Simulation summary

## Sr<sub>5</sub>O(AsO<sub>4</sub>)<sub>3</sub> (P6<sub>3</sub>/m, #176)
r2SCAN shifted to the HSE06 gap results
refractive index at 589 nm (across c): 1.70
refractive index at 589 nm (along c): 1.68

## CaAgBiSe3 (P21/m)
r2SCAN+rVV10 shifted to the HSE06 gap results
refractive index at 589 nm (at 39° from a): 3.59
refractive index at 589 nm (along b): 3.78
refractive index at 589 nm (at 26° from c): 3.96

## Cs<sub>2</sub>(N<sub>3</sub>)Cl (P4/mbm, #127)
r2SCAN+rVV10 shifted to the HSE06 gap results
refractive index at 589 nm (across c): 1.82
refractive index at 589 nm (along c): 1.62

## Zn(HF)2(AsF6)2 (P-1)
r2SCAN+rVV10 shifted to the HSE06 gap results
refractive index at 589 nm (at 50° from a): 1.42
refractive index at 589 nm (at 40° from c): 1.42
refractive index at 589 nm (at 35° from b): 1.45

## CaSb2S4 (C2)
r2SCAN+rVV10 shifted to the HSE06 gap results
refractive index at 589 nm (along b): 2.81
refractive index at 589 nm (at 5° from a): 3.16
refractive index at 589 nm (nearly perpendicular to the ab plane): 3.18

## calcium dioxide (Pna2<sub>1</sub>, #33)
r2SCAN shifted to the HSE06 gap results
refractive index at 589 nm (along a): 1.74
refractive index at 589 nm (along b): 1.73
refractive index at 589 nm (along c): 1.82
experiment: CaO2 (tetragonal, I4/mmm): refractive index = 1.895 (at 589 nm)

## KMoO(P2O7) (P21/c)
r2SCAN+U shifted to the HSE06 gap results
refractive index at 589 nm (along b): 1.72
refractive index at 589 nm (nearly perpendicular to the bc plane): 1.73
refractive index at 589 nm (at 7° from c): 1.84

## CaMnPH (P4/nmm, #129)
r2SCAN shifted to the HSE06 gap results
refractive index at 589 nm (across c): 3.66
refractive index at 589 nm (along c): 3.18

## Cs<sub>5</sub>GeAs<sub>3</sub> (Pnma, #62)
r2SCAN+rVV10 shifted to the HSE06 gap results
refractive index at 589 nm (along a): 3.43
refractive index at 589 nm (along b): 2.46
refractive index at 589 nm (along c): 3.69

## MgAl<sub>2</sub>TeS<sub>6</sub> (C2/c, #15)
r2SCAN shifted to the HSE06 gap results
refractive index at 589 nm (along b): 2.83
refractive index at 589 nm (perpendicular to the bc plane): 2.99
refractive index at 589 nm (along c): 3.06

## BaCaFe<sub>4</sub>O<sub>7</sub> (Cc, #9)
r2SCAN+U shifted to the HSE06 gap results
refractive index at 589 nm (at 9° from a): 2.22
refractive index at 589 nm (along b): 2.34
refractive index at 589 nm (nearly perpendicular to the ab plane): 2.42

## LiFeF<sub>6</sub> (P4<sub>2</sub>nm, #102)
r2SCAN+U shifted to the HSE06 gap results
refractive index at 589 nm (across c): 1.90
refractive index at 589 nm (along c): 1.92

## monoclinic Ce₂Cs₂PbSe₆ (C2/m, no. 12)
r2SCAN+rVV10 shifted to the HSE06 gap results
refractive index at 589 nm (perpendicular to the ab plane): 2.52
refractive index at 589 nm (along b): 3.29
refractive index at 589 nm (along a): 3.38

## RbTlMgBr<sub>6</sub> (P312, #149)
r2SCAN+rVV10 shifted to the HSE06 gap results
refractive index at 589 nm (across c): 2.04
refractive index at 589 nm (along c): 1.93

## C<sub>12</sub>H<sub>14</sub>O<sub>2</sub>S (P2<sub>1</sub>, #4)
r2SCAN+rVV10 shifted to the HSE06 gap results
refractive index at 589 nm (at 30° from c): 1.73
refractive index at 589 nm (along b): 1.80
refractive index at 589 nm (at 45° from a): 1.92

## PaTiO<sub>4</sub>Cl (C2/m, #12)
r2SCAN shifted to the HSE06 gap results
refractive index at 589 nm (along b): 2.06
refractive index at 589 nm (along c): 2.17
refractive index at 589 nm (perpendicular to the bc plane): 2.21

## PbAlSbO<sub>6</sub> (P-31c, #163)
r2SCAN shifted to the HSE06 gap results
refractive index at 589 nm (across c): 2.24
refractive index at 589 nm (along c): 2.38

## RbCl2F7 (P-1)
r2SCAN shifted to the HSE06 gap results
refractive index at 589 nm (nearly perpendicular to the ab plane): 1.48
refractive index at 589 nm (at 33° from a): 1.71
refractive index at 589 nm (at 26° from b): 1.82

## C<sub>14</sub>H<sub>20</sub>N<sub>2</sub>O<sub>10</sub> (P-1, #2)
r2SCAN+rVV10 shifted to the HSE06 gap results
refractive index at 589 nm (at 33° from c): 1.60
refractive index at 589 nm (at 41° from a): 1.76
refractive index at 589 nm (at 24° from b): 1.81

## Cs<sub>4</sub>Np<sub>3</sub>Si<sub>4</sub>O<sub>17</sub> (C2/m, #12)
r2SCAN shifted to the HSE06 gap results
refractive index at 589 nm (at 39° from c): 1.78
refractive index at 589 nm (at 15° from b): 1.81
refractive index at 589 nm (at 26° from a): 1.93

## Na2In2IrO6 (C2/m)
r2SCAN shifted to the HSE06 gap results
refractive index at 589 nm (along b): 3.05
refractive index at 589 nm (along a): 0.27
refractive index at 589 nm (perpendicular to the ab plane): 1.85

## CuMoO4 (Cmcm)
r2SCAN shifted to the HSE06 gap results
refractive index at 589 nm (along a): 2.07
refractive index at 589 nm (along b): 2.04
refractive index at 589 nm (along c): 2.15

## KIrCl<sub>2</sub>F<sub>4</sub> (P4<sub>2</sub>/mcm, #132)
r2SCAN shifted to the HSE06 gap results
refractive index at 589 nm (across c): 2.29
refractive index at 589 nm (along c): 1.70

## Mn2HfSnO6 (R3)
r2SCAN+U shifted to the HSE06 gap results
refractive index at 589 nm (across c): 2.05
refractive index at 589 nm (along c): 2.01

## BaCe2CoS5 (I4/mcm)
r2SCAN shifted to the HSE06 gap results
refractive index at 589 nm (across c): 2.67
refractive index at 589 nm (along c): 2.93

## Rb<sub>2</sub>Se<sub>2</sub>S (Cmc2<sub>1</sub>, #36)
r2SCAN+rVV10 shifted to the HSE06 gap results
refractive index at 589 nm (along a): 2.70
refractive index at 589 nm (along b): 2.00
refractive index at 589 nm (along c): 2.37

## 6H-CdI2 (P3m1)
r2SCAN shifted to the HSE06 gap + spin-orbit coupling results
refractive index at 589 nm (across c): 2.36
refractive index at 589 nm (along c): 2.33
experiment: CdI2 (phase not stated): refractive index = 2.7 (at 600 nm)

## RbTlCaCl4 (I4mm)
r2SCAN+rVV10 shifted to the HSE06 gap results
refractive index at 589 nm (across c): 1.74
refractive index at 589 nm (along c): 1.77

## Cr<sub>3</sub>Ti<sub>4</sub>(PO<sub>4</sub>)<sub>6</sub> (P-1, #2)
r2SCAN+U shifted to the HSE06 gap results
refractive index at 589 nm (at 57° from c): 1.79
refractive index at 589 nm (at 29° from a): 1.82
refractive index at 589 nm (at 39° from b): 1.84

## LiLa<sub>5</sub>Si<sub>4</sub>ON<sub>10</sub> (P1, #1)
r2SCAN shifted to the HSE06 gap results
refractive index at 589 nm (at 50° from b): 2.39
refractive index at 589 nm (at 39° from c): 2.43
refractive index at 589 nm (at 28° from a): 2.50

## CuH<sub>3</sub>IO<sub>6</sub>·H<sub>2</sub>O (P2<sub>1</sub>2<sub>1</sub>2<sub>1</sub>, #19)
r2SCAN+rVV10 shifted to the HSE06 gap results
refractive index at 589 nm (along a): 1.80
refractive index at 589 nm (along b): 1.71
refractive index at 589 nm (along c): 1.85

## Cu<sub>2</sub>InAlS<sub>4</sub> (I-4, #82)
r2SCAN shifted to the HSE06 gap results
refractive index at 589 nm (across c): 2.80
refractive index at 589 nm (along c): 2.79